DFT (PBE) predicts that the (100) surface of In4GaSb5 (I-4m2) (9.3 Å film) has an ionization potential (IP) of 4.5 eV.